According to MACE-MPA-0 (machine-learned potential), BiAg₂SbO₆ in R3, rhombohedral (remark: doubtful: it relaxed to a cell whose proportions differ from the given one's by over 8%) has an elastic constant C11 of 142.7 GPa, an elastic constant C12 of 77.61 GPa, an elastic constant C13 of 46.82 GPa, an elastic constant C33 of 66.13 GPa and an elastic constant C44 of -8.93 GPa.
According to PBE, gold diantimonide in Fm3̄m, cubic has an elastic constant C11 of 81.28 GPa, an elastic constant C12 of 67.70 GPa and an elastic constant C44 of -8.01 GPa.
According to PBEsol, tantalum in Fm3̄m, cubic (remark: doubtful: the cell is unstable against strain in DFT) has an elastic constant C11 of 106.5 GPa, an elastic constant C12 of 249.5 GPa and an elastic constant C44 of 51.40 GPa.
At the CHGNet 0.3.0 (machine-learned potential) level, TaInO₃ in R32, rhombohedral shows an elastic constant C11 of 121.6 GPa, an elastic constant C12 of 95.68 GPa, an elastic constant C13 of 81.18 GPa, an elastic constant C33 of 161.2 GPa and an elastic constant C44 of 26.06 GPa.
At the PBE level, ZnPbTe₂ in P4̄m2, tetragonal (remark: doubtful: the cell is unstable against strain in DFT) shows an elastic constant C11 of 42.22 GPa, an elastic constant C12 of 19.09 GPa, an elastic constant C13 of 29.77 GPa, an elastic constant C33 of 55.58 GPa and an elastic constant C44 of -16.14 GPa.
According to PET-OMat-S (machine-learned potential), Al₂Cu₃Ni₃ in R3̄m, rhombohedral has an elastic constant C11 of 272.7 GPa, an elastic constant C12 of 118.3 GPa, an elastic constant C13 of 84.80 GPa, an elastic constant C33 of 295.5 GPa and an elastic constant C44 of 37.68 GPa.
According to PBEsol, InBN₂ in P3m1, trigonal (remark: doubtful: the cell is unstable against strain in DFT) has an elastic constant C11 of 30.35 GPa, an elastic constant C12 of 330.5 GPa, an elastic constant C13 of 110.0 GPa, an elastic constant C33 of 562.9 GPa and an elastic constant C44 of 48.71 GPa.
According to PET-OMat-S (machine-learned potential), Mg2TlAl in F-43m has an elastic constant C11 of 28.18 GPa, an elastic constant C12 of 42.94 GPa and an elastic constant C44 of 14.53 GPa.
According to r2SCAN+SOC, B2 RuNb (remark: doubtful: the cell is unstable against strain in DFT) has an elastic constant C11 of 133.6 GPa, an elastic constant C12 of 305.3 GPa and an elastic constant C44 of 71.84 GPa.
At the PET-MAD-S 1.6 (machine-learned potential) level, V₄P in Pm3̄m, cubic shows an elastic constant C11 of 288.9 GPa, an elastic constant C12 of 101.3 GPa and an elastic constant C44 of -30.77 GPa.
At the rev-vdW-DF2 level, tin dioxide in P3₂21, trigonal shows an elastic constant C11 of 24.58 GPa, an elastic constant C12 of 19.33 GPa, an elastic constant C13 of 13.38 GPa, an elastic constant C33 of 46.87 GPa and an elastic constant C44 of 4.34 GPa.
At the PET-MAD-S 1.6 (machine-learned potential) level, LiK₅Se₃ in P6̄2m, hexagonal (remark: doubtful: the cell is unstable against strain in DFT) shows an elastic constant C11 of 24.95 GPa, an elastic constant C12 of 22.74 GPa, an elastic constant C13 of 0.02 GPa, an elastic constant C33 of 23.26 GPa and an elastic constant C44 of -4.08 GPa.